crystal & space group & case & method & result \\
\hline
wolframite-type scandium orthotantalate & - & - & PBEsol & lowest Γ-point phonon frequency excluding acoustic modes (imaginary reported as negative) 112.7 1/cm \\
Ir4SiGe3 & Pm & - & PET-OMat-S (machine-learned potential) & lowest Γ-point phonon frequency excluding acoustic modes (imaginary reported as negative) 76.19 1/cm \\
Fe3CoPdNi7 & Pmm2 & - & EAM (force field) & lowest Γ-point phonon frequency excluding acoustic modes (imaginary reported as negative) 96.08 1/cm \\
C11b niobium disilicide & - & - & PBE & lowest Γ-point phonon frequency excluding acoustic modes (imaginary reported as negative) 253.5 1/cm \\
VPd3 & Pm-3m & - & MACE-MPA-0 (machine-learned potential) & lowest Γ-point phonon frequency excluding acoustic modes (imaginary reported as negative) 119.7 1/cm \\
CsHINa & #99 & - & PBE & lowest Γ-point phonon frequency excluding acoustic modes (imaginary reported as negative) 29.30 1/cm; average high-frequency dielectric constant 2.825; long-wavelength refractive index n_∞ averaged over polarisation directions 1.681; Δn (n_e − n_o) -0.047 \\
BIn3P4 & #215 & - & PBE+D3 & lowest Γ-point phonon frequency excluding acoustic modes (imaginary reported as negative) 68.57 1/cm \\
ordered Mg0.5Zn0.5O & #166 & under biaxial strain of -0.5% in the (0001) plane & PBE & lowest Γ-point phonon frequency excluding acoustic modes (imaginary reported as negative) 184.2 1/cm \\
ordered Sr0.5Ca0.5ZrO3 & #65 & - & PBE & lowest Γ-point phonon frequency excluding acoustic modes (imaginary reported as negative) -114.0 1/cm \\
ordered Ge0.375Si0.625 & #38 & -0.8% strain applied along the [010] axis & Tersoff (force field) & lowest Γ-point phonon frequency excluding acoustic modes (imaginary reported as negative) 123.7 1/cm \\
O6Pb2SnTi & #225 & - & SevenNet-0 (machine-learned potential) & lowest Γ-point phonon frequency excluding acoustic modes (imaginary reported as negative) -136.8 1/cm \\
GeO6Sr2Ti & #225 & cell parameters taken from Sr2ZrGeO6 & PBEsol & lowest Γ-point phonon frequency excluding acoustic modes (imaginary reported as negative) 54.33 1/cm; average high-frequency dielectric constant 5.383 \\